Calculated properties

[GGA-PBE] Ge2Pd3Pt3Si [P-6] (remark: doubtful: it includes the strain energy of another functional's geometry): energy of mixing ΔE_mix (reference states: PtPdSi and PtPdGe, both in space group P-62m) = 6.532 meV atom⁻¹